Simulation summary

gaseous CrBr3, name: chromium tribromide by binary-encounter-Bethe (BEB) theory on G0W0 levels//ωB97X-D3(BJ) (remark: not checked against measurements) → electron-impact TICS at 100 eV 15.0 Å², electron-impact TICS at 200 eV 11.7 Å², electron-impact TICS at 500 eV 6.78 Å², electron-impact TICS at 1000 eV 4.10 Å²
gaseous Mg(OH)2, name: dihydroxomagnesium by binary-encounter-Bethe (BEB) theory on G0W0 levels//ωB97X-D3(BJ) (remark: not checked against measurements) → electron-impact TICS at 100 eV 6.81 Å², electron-impact TICS at 200 eV 5.60 Å², electron-impact TICS at 500 eV 3.39 Å², electron-impact TICS at 1000 eV 2.08 Å²
gaseous ZrCl4(NMe3), name: tetrachloro(trimethylamine)zirconium by binary-encounter-Bethe (BEB) theory on G0W0 levels//ωB97X-D3(BJ) (remark: not checked against measurements) → electron-impact TICS at 100 eV 28.1 Å², electron-impact TICS at 200 eV 21.9 Å², electron-impact TICS at 500 eV 12.7 Å², electron-impact TICS at 1000 eV 7.63 Å²
gaseous SF2Br, name: bromodifluorosulfur by binary-encounter-Bethe (BEB) theory on G0W0 levels//ωB97X-D3(BJ) (remark: not checked against measurements) → electron-impact TICS at 100 eV 9.22 Å², electron-impact TICS at 200 eV 7.71 Å², electron-impact TICS at 500 eV 4.73 Å², electron-impact TICS at 1000 eV 2.92 Å²
gaseous InMe(OH)2, name: dihydroxo(methyl)indium by binary-encounter-Bethe (BEB) theory on G0W0 levels//ωB97X-D3(BJ) (remark: not checked against measurements) → electron-impact TICS at 100 eV 11.6 Å², electron-impact TICS at 200 eV 9.76 Å², electron-impact TICS at 500 eV 6.08 Å², electron-impact TICS at 1000 eV 3.79 Å²
gaseous SiMe3(OH), name: hydroxytrimethylsilane by binary-encounter-Bethe (BEB) theory on G0W0 levels//ωB97X-D3(BJ) (remark: not checked against measurements) → electron-impact TICS at 100 eV 14.3 Å², electron-impact TICS at 200 eV 11.3 Å², electron-impact TICS at 500 eV 6.60 Å², electron-impact TICS at 1000 eV 3.99 Å²
gaseous Ni(O)H, name: hydridooxonickel by binary-encounter-Bethe (BEB) theory on G0W0 levels//ωB97X-D3(BJ) (remark: not checked against measurements; a ground state's spin is unsure) → electron-impact TICS at 100 eV 5.42 Å², electron-impact TICS at 200 eV 4.99 Å², electron-impact TICS at 500 eV 3.44 Å², electron-impact TICS at 1000 eV 2.25 Å²